Calculated properties

r2SCAN meta-GGA predicts that a neutral C(i) center in NiTa in P4/mmm, tetragonal (32 atoms/cell) has a maximum atomic displacement in the host lattice of 0.419 Å.